Computed values

Sr₂CuGa in R3m, No. 160 by hybrid DFT (HSE06) -> computed E_gap 0.00 eV